Calculated properties

Within DFT-PBE, In2GaSc2Sb5 in Imm2 is found to have a conduction-band effective mass of 0.51 m_e.
AgCuHgI4 in P222 was studied in DFT-PBE (remark: doubtful), where its conduction-band effective mass equals 0.29 m_e.
Within DFT-PBE, MgZnAl4O8 in Cm (-1.5% biaxial strain in the (001) plane) is found to have a conduction-band effective mass of 0.35 m_e.
Within DFT-PBEsol, Zn2InAl3O8 in R-3m (at 4 GPa) is found to have a conduction-band effective mass of 0.31 m_e.
CdI2-type hafnium disulphide was studied in DFT (LDA), where its conduction-band effective mass equals 0.53 m_e.
Within DFT-PBEsol, CsKAgInCl6 in P4/nmm is found to have a conduction-band effective mass of 0.26 m_e.
Within DFT-PBE, Y2AlInN4 in Cm is found to have a conduction-band effective mass of 0.19 m_e.
Ta2O5 (tantala) in Pmmn was studied in DFT-PBE, where its conduction-band effective mass equals 0.48 m_e.
Pb3Hf2SnO9 in Pm (in the unit cell of Pb3Ti2SnO9) was studied in DFT-r2SCAN (remark: doubtful), where its conduction-band effective mass equals 0.33 m_e.
Within DFT (LDA), Al5GaN6 in P4/mmm (in the unit cell of Al5InN6) is found to have a conduction-band effective mass of 0.46 m_e.
Within DFT-PBE, calcite-type cadmium carbonate is found to have a conduction-band effective mass of 0.56 m_e.
Within WC, ordered TlCl0.5Br0.5 in R-3m (remark: doubtful) is found to have a conduction-band effective mass of 0.31 m_e.
Within DFT (LDA), CuHFCl in R3m is found to have a conduction-band effective mass of 0.34 m_e.
GeTiO4 in Cmmm (in the unit cell of GeSiO4) was studied in DFT-PBE, where its conduction-band effective mass equals 0.67 m_e.
Within GLLB-SC, ordered Ga0.5Al0.5N in Pmn21 ((100)-plane biaxial strain: +3%, cell clamped out of plane) is found to have a conduction-band effective mass of 0.25 m_e.
Within mBJ, Mg3CdZn2O6 in Pm is found to have a conduction-band effective mass of 0.40 m_e.
ordered Sc0.5In0.5N in Fd-3m was studied in DFT (LDA), where its conduction-band effective mass equals 0.29 m_e.
Within DFT (LDA), Cs2Al2SO3 in R-3m is found to have a conduction-band effective mass of 0.33 m_e.
SnSSe in P-3m1 was studied in r2SCAN+rVV10, where its conduction-band effective mass equals 0.33 m_e.
W2Mo2S7Se in P3m1 (-2% biaxial strain in the (0001) plane) was studied in DFT-PBEsol, where its conduction-band effective mass equals 0.52 m_e.
Within PBE+D3(BJ), ordered InSe0.75S0.25 in P3m1 is found to have a conduction-band effective mass of 0.08 m_e.
Within DFT-PBEsol, ScBN2 in P3m1 (remark: doubtful) is found to have a conduction-band effective mass of 0.94 m_e.
Within DFT (LDA), TaNbO5 in Pm (uniaxial strain ε = -2% along [001]) (remark: doubtful) is found to have a conduction-band effective mass of 0.68 m_e.
HfGe5N8 in I-4 was studied in TASK, where its conduction-band effective mass equals 0.25 m_e.
ordered Sc0.25Al0.25Ga0.5N in Pm was studied in DFT-PBEsol, where its conduction-band effective mass equals 0.26 m_e.
Within DFT-PBEsol, Zr3Si3N8 in R3 ((0001) plane strained biaxially by -1.5%) is found to have a conduction-band effective mass of 1.16 m_e.
Within r2SCAN+D3(BJ), CrI2 (chromium diiodide) in P21 ((010) plane strained biaxially by +4.5%) (remark: doubtful) is found to have a conduction-band effective mass of 1.33 m_e.
Within DFT-PBEsol, ordered SrHf0.5Zr0.5O3 in P4/mmm (in the unit cell of Ba2HfZrO6) is found to have a conduction-band effective mass of 0.50 m_e.
Within revTPSS, Mg3Al2N4 in C2/c (uniaxial strain ε = +1.2% along [100]) is found to have a conduction-band effective mass of 0.26 m_e.
Within DFT-PBEsol, La2LuTaO7 in Cmmm is found to have a conduction-band effective mass of 0.55 m_e.
CsAuAgCl3 in Ama2 was studied in DFT-r2SCAN, where its conduction-band effective mass equals 0.95 m_e.
Li3SbO4 (lithium orthoantimonate) in I4/mmm was studied in PBE+rVV10L, where its conduction-band effective mass equals 0.59 m_e.